DFT results

alpha-alumina, interstitial N (N$_{i}$), charge state +3
functional: DFT (PBEsol)
separation between the nitrogen atom and each of its 3 nearest oxygen atoms: 1.44 Å
stretching force constant between nitrogen and each of its 3 nearest oxygen atoms: 9.3 eV/Å²
shortest N–Al interatomic distance: 2.12 Å
bond-stretching force constant k between N and its nearest Al neighbor: 4.9 eV/Å²
d(N–Al) for the 2nd closest Al atom: 2.29 Å
k$_{stretch}$(N–Al) for the 2nd closest Al atom to N: 6.3 eV/Å²

wurtzite BeO (P63mc), interstitial N, charge -1
functional: r2SCAN meta-GGA
shortest N–O interatomic distance: 1.41 Å
bond-stretching force constant k between N and its nearest O neighbor: 34.1 eV/Å²
separation between the nitrogen atom and each of its 2 nearest beryllium atoms: 1.56 Å
stretching force constant between nitrogen and each of its 2 nearest beryllium atoms: 16.5 eV/Å²
3rd shortest N–Be interatomic distance: 1.67 Å
spring constant for stretching between nitrogen and the 3rd closest beryllium atom: 8.0 eV/Å²